{"compound": "gas-phase ligand exchange ScCp2Cl + Al(CH3)3 → Sc(CH3)Cp2 + Al(CH3)2Cl", "method": "PW6B95-D3(BJ)//ωB97X-D3(BJ)", "remark": "not checked against measurements", "reaction enthalpy ΔH_r (298 K) [kJ/mol]": 64.7}
{"compound": "ligand-exchange reaction SiH₃N(CH₃)₂(g) + Ga(CH₃)₃(g) → SiH₂(CH₃)(N(CH₃)₂)(g) + GaH(CH₃)₂(g)", "method": "r2SCAN-D4//ωB97X-D3(BJ)", "remark": "not checked against measurements", "reaction enthalpy ΔH_r (298 K) [kJ/mol]": -15.2}
{"compound": "gas-phase silylation Ni(CH2CHCH2)Cp + Si2Cl6 → Ni(SiCl3)Cp + SiCl3CH2CHCH2", "method": "PBE0-D3(BJ)//ωB97X-D3(BJ)", "remark": "not checked against measurements; a ground state's spin is unsure", "reaction enthalpy ΔH_r (298 K) [kJ/mol]": 15.4}
{"compound": "addition channel of the gas-phase WO₂Cl₂ + GeH₄ reaction leading to W(GeH₃O)(OH)Cl₂", "method": "PBE0-D3(BJ)//ωB97X-D3(BJ)", "remark": "not checked against measurements; strong spin-orbit coupling is left out", "reaction enthalpy ΔH_r (298 K) [kJ/mol]": 68.1}
{"compound": "the gas-phase abstraction Ti(CH3)Cl3 + O → Ti(CH2)Cl3 + OH", "method": "CCSD(T)//ωB97X-D3(BJ)", "remark": "the same calculation in ωB97M-V missed its lab check on transition metals' reaction enthalpies", "reaction enthalpy ΔH_r (298 K) [kJ/mol]": -9.8}
{"compound": "bimolecular gas-phase abstraction step GeH₃ + Al(CH₃)₂Cl → GeH₃Cl + Al(CH₃)₂", "method": "PBE0-D3(BJ)//ωB97X-D3(BJ)", "reaction enthalpy ΔH_r (298 K) [kJ/mol]": 97.9}
{"compound": "protonolysis reaction SiH₂I₂(g) + CH₃CH₂OH(g) → SiHI₂OCH₂CH₃(g) + H₂(g)", "method": "CCSD(T)//ωB97X-D3(BJ)", "reaction enthalpy ΔH_r (298 K) [kJ/mol]": -104.6}
{"compound": "the gas-phase ligand exchange RuHCl3 + AlH3 → RuH2Cl2 + AlH2Cl", "method": "CCSD(T)//ωB97X-D3(BJ)", "remark": "not checked against measurements; a ground state's spin is unsure", "reaction enthalpy ΔH_r (298 K) [kJ/mol]": -161.8}
{"compound": "gas-phase reaction of RuH₂(PF₃)₃ with SiH₂Cl₂ giving the oxidative-addition product RuH₃(SiHCl₂)(PF₃)₃", "method": "ωB97M-V//ωB97X-D3(BJ)", "remark": "this method missed its lab check on transition metals' reaction enthalpies", "reaction enthalpy ΔH_r (298 K) [kJ/mol]": -137.3, "Gibbs free energy of the products relative to the reactants at 100 °C and 1 bar [kJ/mol]": -65.5, "Gibbs free energy of the products relative to the reactants at 200 °C and 1 bar [kJ/mol]": -45.2, "Gibbs free energy of the products relative to the reactants at 300 °C and 1 bar [kJ/mol]": -24.9, "Gibbs free energy of the products relative to the reactants at 400 °C and 1 bar [kJ/mol]": -4.7}
{"compound": "bimolecular gas-phase abstraction step OH + Sn(CH₃)₄ → H₂O + Sn(CH₂)(CH₃)₃", "method": "r2SCAN-D4//ωB97X-D3(BJ)", "reaction enthalpy ΔH_r (298 K) [kJ/mol]": -68.3}
{"compound": "bimolecular gas-phase abstraction step CH₃ + B(CH₃)₃ → CH₄ + B(CH₂)(CH₃)₂", "method": "PBE0-D3(BJ)//ωB97X-D3(BJ)", "reaction enthalpy ΔH_r (298 K) [kJ/mol]": -36.7}
{"compound": "vapor-phase ligand metathesis of Co(CH₂CHCH₂)(CO)₃ with Al(CH₃)₃ giving Co(CH₃)(CO)₃ and Al(CH₂CHCH₂)(CH₃)₂", "method": "ωB97M-V//ωB97X-D3(BJ)", "remark": "not checked against measurements", "reaction enthalpy ΔH_r (298 K) [kJ/mol]": 103.6, "Gibbs free energy of the products relative to the reactants at 100 °C and 1 bar [kJ/mol]": 93.4, "Gibbs free energy of the products relative to the reactants at 200 °C and 1 bar [kJ/mol]": 90.0, "Gibbs free energy of the products relative to the reactants at 300 °C and 1 bar [kJ/mol]": 86.4, "Gibbs free energy of the products relative to the reactants at 400 °C and 1 bar [kJ/mol]": 82.7}
{"compound": "protolysis of Ta(N(CH₃)₂)5 by CH₃OH in the gas phase, giving Ta(N(CH₃)₂)4(CH₃O) and HN(CH₃)₂", "method": "PBE0-D3(BJ)//ωB97X-D3(BJ)", "remark": "the same calculation in ωB97M-V missed its lab check on transition metals' reaction enthalpies", "reaction enthalpy ΔH_r (298 K) [kJ/mol]": -59.0}
{"compound": "Ti(CH₃)Cl₃ + (CH₃)₃CNH₂ → Ti((CH₃)₃CNH)(CH₃)Cl₂ + HCl (protonolysis, gas phase)", "method": "r2SCAN-D4//ωB97X-D3(BJ)", "remark": "the same calculation in ωB97M-V missed its lab check on transition metals' reaction enthalpies", "reaction enthalpy ΔH_r (298 K) [kJ/mol]": 59.7}
{"compound": "gas-phase abstraction by O from Cu(acetylacetonate)2, giving Cu(CH₃C(O)CHC(CH₂)O)(acetylacetonate) + OH", "system": "acac: acetylacetonate", "method": "r2SCAN-D4//ωB97X-D3(BJ)", "remark": "the same calculation in ωB97M-V missed its lab check on transition metals' reaction enthalpies", "reaction enthalpy ΔH_r (298 K) [kJ/mol]": -62.5}
{"compound": "the gas-phase protolysis Hf(CH3O)3I + HI → Hf(CH3O)2I2 + CH3OH", "method": "PBE0-D3(BJ)//ωB97X-D3(BJ)", "remark": "the same calculation in ωB97M-V missed its lab check on transition metals' reaction enthalpies", "reaction enthalpy ΔH_r (298 K) [kJ/mol]": -15.7}
{"compound": "gas-phase ligand exchange Rh(acac)(cod) + AlI3 → Rh(cod)I + Al(acac)I2", "system": "acac: acetylacetonate, cod: 1,5-cyclooctadiene", "method": "ωB97M-V//ωB97X-D3(BJ)", "remark": "not checked against measurements", "reaction enthalpy ΔH_r (298 K) [kJ/mol]": -111.6, "Gibbs free energy of the products relative to the reactants at 100 °C and 1 bar [kJ/mol]": -118.0, "Gibbs free energy of the products relative to the reactants at 200 °C and 1 bar [kJ/mol]": -119.6, "Gibbs free energy of the products relative to the reactants at 300 °C and 1 bar [kJ/mol]": -121.2, "Gibbs free energy of the products relative to the reactants at 400 °C and 1 bar [kJ/mol]": -122.7}
{"compound": "bimolecular gas-phase abstraction step NH₂ + Hf(CH₃O)₄ → NH₃ + Hf(CH₃O)₃(HCHO)", "method": "PBE0-D3(BJ)//ωB97X-D3(BJ)", "remark": "the same calculation in ωB97M-V missed its lab check on transition metals' reaction enthalpies", "reaction enthalpy ΔH_r (298 K) [kJ/mol]": -56.8}
{"compound": "the gas-phase abstraction Cu(dmap)2 + OH → Cu(CH3N(CH3)CHCH(CH3)O)(dmap) + H2O", "system": "dmap: 1-dimethylamino-2-propoxide", "method": "ωB97M-V//ωB97X-D3(BJ)", "remark": "this method missed its lab check on transition metals' reaction enthalpies", "reaction enthalpy ΔH_r (298 K) [kJ/mol]": -130.0, "Gibbs free energy of the products relative to the reactants at 100 °C and 1 bar [kJ/mol]": -136.7, "Gibbs free energy of the products relative to the reactants at 200 °C and 1 bar [kJ/mol]": -138.0, "Gibbs free energy of the products relative to the reactants at 300 °C and 1 bar [kJ/mol]": -139.3, "Gibbs free energy of the products relative to the reactants at 400 °C and 1 bar [kJ/mol]": -140.4}
{"compound": "the gas-phase ligand exchange GeH4 + Al(N(CH3)2)3 → GeH3N(CH3)2 + AlH(N(CH3)2)2", "method": "r2SCAN-D4//ωB97X-D3(BJ)", "remark": "not checked against measurements", "reaction enthalpy ΔH_r (298 K) [kJ/mol]": 80.9}
{"compound": "insertion reaction WOCl₄ + SiHCl → WO(SiHCl₂)Cl₃ in the gas phase", "method": "PBE0-D3(BJ)//ωB97X-D3(BJ)", "remark": "the same calculation in ωB97M-V missed its lab check on transition metals' reaction enthalpies", "reaction enthalpy ΔH_r (298 K) [kJ/mol]": -231.0}
{"compound": "protonolysis reaction TaCl₅(g) + CH₃SH(g) → Ta(CH₃S)Cl₄(g) + HCl(g)", "method": "r2SCAN-D4//ωB97X-D3(BJ)", "remark": "the same calculation in ωB97M-V missed its lab check on transition metals' reaction enthalpies", "reaction enthalpy ΔH_r (298 K) [kJ/mol]": 19.2}
{"compound": "protonolysis reaction Si(OCH₃)₄(g) + HI(g) → SiI(OCH₃)₃(g) + CH₃OH(g)", "method": "ωB97M-V//ωB97X-D3(BJ)", "reaction enthalpy ΔH_r (298 K) [kJ/mol]": 32.5, "Gibbs free energy of the products relative to the reactants at 100 °C and 1 bar [kJ/mol]": 25.6, "Gibbs free energy of the products relative to the reactants at 200 °C and 1 bar [kJ/mol]": 23.1, "Gibbs free energy of the products relative to the reactants at 300 °C and 1 bar [kJ/mol]": 20.6, "Gibbs free energy of the products relative to the reactants at 400 °C and 1 bar [kJ/mol]": 18.0}
{"compound": "gas-phase reaction of copper N,N'-dimethylacetamidinate, Cu(Me-amd), with CH₃ to form Cu(CH₃NC(CH₂)NCH₃) and CH₄", "system": "Me-amd: N,N'-dimethylacetamidinate", "method": "ωB97M-V//ωB97X-D3(BJ)", "remark": "this method missed its lab check on transition metals' reaction enthalpies", "reaction enthalpy ΔH_r (298 K) [kJ/mol]": -34.1, "Gibbs free energy of the products relative to the reactants at 100 °C and 1 bar [kJ/mol]": -28.9, "Gibbs free energy of the products relative to the reactants at 200 °C and 1 bar [kJ/mol]": -27.7, "Gibbs free energy of the products relative to the reactants at 300 °C and 1 bar [kJ/mol]": -26.4, "Gibbs free energy of the products relative to the reactants at 400 °C and 1 bar [kJ/mol]": -25.1}
{"compound": "the gas-phase protolysis Co(acac)2 + (CH3)2NNH2 → Co(CH3N(CH3)NH)(acac) + Hacac", "system": "Hacac: acetylacetone (enol), acac: acetylacetonate", "method": "PW6B95-D3(BJ)//ωB97X-D3(BJ)", "remark": "the same calculation in ωB97M-V missed its lab check on transition metals' reaction enthalpies; a ground state's spin is unsure", "reaction enthalpy ΔH_r (298 K) [kJ/mol]": 132.2}
{"compound": "protonolysis reaction SiH(CH₃)(OH)₂(g) + H₂O(g) → SiH(OH)₃(g) + CH₄(g)", "method": "r2SCAN-D4//ωB97X-D3(BJ)", "reaction enthalpy ΔH_r (298 K) [kJ/mol]": -117.1}
{"compound": "vapor-phase ligand metathesis of SiBr₂(CH₃)₂ with Al(CH₃)₃ giving SiBr(CH₃)₃ and Al(CH₃)₂Br", "method": "ωB97M-V//ωB97X-D3(BJ)", "remark": "not checked against measurements", "reaction enthalpy ΔH_r (298 K) [kJ/mol]": -80.0, "Gibbs free energy of the products relative to the reactants at 100 °C and 1 bar [kJ/mol]": -79.8, "Gibbs free energy of the products relative to the reactants at 200 °C and 1 bar [kJ/mol]": -80.1, "Gibbs free energy of the products relative to the reactants at 300 °C and 1 bar [kJ/mol]": -80.4, "Gibbs free energy of the products relative to the reactants at 400 °C and 1 bar [kJ/mol]": -80.8}
{"compound": "protonolysis reaction Ta(CH₃)₃Cl₂(g) + CH₃CH₂OH(g) → Ta(CH₃CH₂O)(CH₃)₃Cl(g) + HCl(g)", "method": "PBE0-D3(BJ)//ωB97X-D3(BJ)", "remark": "the same calculation in ωB97M-V missed its lab check on transition metals' reaction enthalpies", "reaction enthalpy ΔH_r (298 K) [kJ/mol]": -12.9}
{"compound": "protonolysis reaction SiCl(NH₂)₃(g) + NH₃(g) → Si(NH₂)₄(g) + HCl(g)", "method": "PW6B95-D3(BJ)//ωB97X-D3(BJ)", "reaction enthalpy ΔH_r (298 K) [kJ/mol]": 43.7}
{"compound": "vapor-phase ligand metathesis of WH(O)Cl₃ with SiH₄ giving WH₂(O)Cl₂ and SiH₃Cl", "method": "PBE0-D3(BJ)//ωB97X-D3(BJ)", "remark": "not checked against measurements", "reaction enthalpy ΔH_r (298 K) [kJ/mol]": -13.4}
{"compound": "gas-phase reaction of Pt(CH₂CHCH₂)₂ with HBr giving the oxidative-addition product PtH(CH₂CHCH₂)₂Br", "method": "PBE0-D3(BJ)//ωB97X-D3(BJ)", "remark": "the same calculation in ωB97M-V missed its lab check on transition metals' reaction enthalpies; the path may end in a higher isomer of the product", "reaction enthalpy ΔH_r (298 K) [kJ/mol]": -13.2}
{"compound": "the gas-phase protolysis AlH(CH3)2 + HBr → AlH(CH3)Br + CH4", "method": "r2SCAN-D4//ωB97X-D3(BJ)", "reaction enthalpy ΔH_r (298 K) [kJ/mol]": -171.8}